ordered MoPdGe0.5Si0.5 [Pmc21] by AM05 (remark: doubtful: it includes the strain energy of another functional's geometry) -> E_form -0.33 eV per atom
KAgGaBO4 [I-4] by PBEsol -> E_form -1.66 eV per atom
Co3GaC [Pm-3m] by RPA@r²SCAN -> E_form 0.00 eV per atom
LiGa3 [Cmmm] by PBEsol -> E_form -0.16 eV per atom
ordered Co3PdSi0.5Ge1.5 [P3m1] by PBEsol -> E_form -0.26 eV per atom
ScIn4 [P21/m] by TM (remark: doubtful: it includes the strain energy of another functional's geometry) -> E_form -0.27 eV per atom
W3CrB4 [Imm2] by PBEsol -> E_form -0.45 eV per atom
MgTaRuCu [F-43m] by MACE-MPA-0 (machine-learned potential) -> E_form -0.08 eV per atom
HfAu4Zn [C2/m] by PBEsol -> E_form -0.41 eV per atom
Hf2ReMn3 [R-3m] by MACE-MPA-0 (machine-learned potential) -> E_form -0.34 eV per atom
Pb4Rh2Au2CN [I4/mmm] by r²SCAN+SOC (remark: doubtful: it includes the strain energy of another functional's geometry) -> E_form 0.46 eV per atom
RuN4 [P-1] by MS1 (remark: doubtful: it includes the strain energy of another functional's geometry) -> E_form 0.69 eV per atom
BaFe4O7 [P63/m] by PBEsol (remark: not the ground state; doubtful) -> E_form -1.56 eV per atom
V2NbCu3 [P4/mmm] by r2SCAN -> E_form 0.13 eV per atom
monoclinic Gd2O3 [C2/m] by SevenNet-l3i5 (machine-learned potential) -> E_form -3.45 eV per atom; vs experimental value: formation enthalpy -1819.6 kJ/mol, or -3.7718 eV/atom (monoclinic, 298 K)
LuScH2Br4 [P-6] by SevenNet-l3i5+D3(BJ) (machine-learned potential) -> E_form -1.59 eV per atom
NiO2 [I41/amd] by RPA@r²SCAN -> E_form -0.45 eV per atom
Cs2N3I [P4/mbm] by PBEsol -> E_form -0.75 eV per atom
ordered HgGaS1.5Te0.5 [Pm] by PBEsol -> E_form -0.27 eV per atom
LiCrSe2 [R-3m] by r2SCAN -> E_form -1.10 eV per atom
Nb2AlC MAX phase [P63/mmc] by MACE-MPA-0 (machine-learned potential) -> E_form -0.57 eV per atom
InAl5N5Sb [Cm] by MACE-MPA-0 (machine-learned potential) -> E_form -0.76 eV per atom
SrO4 [P2/m] by r²SCAN+D3(BJ) -> E_form -1.05 eV per atom
TiAu3 [Pmmn] by PET-OMat-S (machine-learned potential) -> E_form -0.36 eV per atom